Computed values

tetragonal RhCuAl2 intermetallic (P4mm), ε_biax = +2% in the (001) plane | DFT (PBE) | unit-cell parameter a 3.325 Å | lattice parameter c 5.200 Å | theoretical density 6.367 g cm⁻³ | mean NN distance 2.567 Å | shortest Cu–X distance (X in the first shell) 2.568 Å | longest Cu bond length in the first coordination shell 2.817 Å